First-principles data

crystal & space group & case & theory & result \\
\hline
LaGa2N3 & P-3m1, trigonal & with the lattice vectors of LaIn2N3 & DFT-PBEsol & ⟨dNN⟩ 2.391 Å; average distance from the Ga site to its 6 nearest neighbors 2.366 Å \\
PbCdSeTe & R3m, rhombohedral & with the lattice vectors of PbHgSeTe & PBE+D3(BJ) & ⟨dNN⟩ 2.810 Å; average distance from the Cd site to its 4 nearest neighbors 2.814 Å \\
Zr3N2 & R-3c, rhombohedral & sheared by +2.4% between the [0001] and [1-100] axes & DFT-PBE & ⟨dNN⟩ 2.258 Å; min. Zr–1NN distance 2.251 Å; maximum first-shell Zr–neighbour separation r_max 2.331 Å \\
GaAl5Sb6 & Pm, monoclinic & sheared by +1.12% between the [010] and [100] axes & DFT-PBEsol & ⟨dNN⟩ 2.661 Å; min. Sb–1NN distance 2.651 Å; maximum first-shell Sb–neighbour separation r_max 2.676 Å \\
MgZn6O7 & R3m, rhombohedral & (0001) in-plane biaxial strain of +3%, no out-of-plane cell relaxation & DFT-PBEsol & ⟨dNN⟩ 2.004 Å; min. Mg–1NN distance 2.010 Å; maximum first-shell Mg–neighbour separation r_max 2.010 Å \\
Si5C3Ge2 & I-4m2, tetragonal & (001) in-plane biaxial strain of +3%, no out-of-plane cell relaxation & DFT (r2SCAN) & ⟨dNN⟩ 2.073 Å; min. Ge–1NN distance 2.315 Å; maximum first-shell Ge–neighbour separation r_max 2.315 Å \\
PbCdI4 & P3m1, trigonal & (0001) in-plane biaxial strain of +3.6%, no out-of-plane cell relaxation & PBE+D3(BJ) & ⟨dNN⟩ 3.159 Å; min. Pb–1NN distance 3.244 Å; maximum first-shell Pb–neighbour separation r_max 3.244 Å \\
ordered SnS0.5Se0.5 & P4/nmm, tetragonal & with the lattice vectors of Pb2SSe & DFT (r2SCAN) & ⟨dNN⟩ 2.655 Å; average distance from the Sn site to its 6 nearest neighbors 3.041 Å \\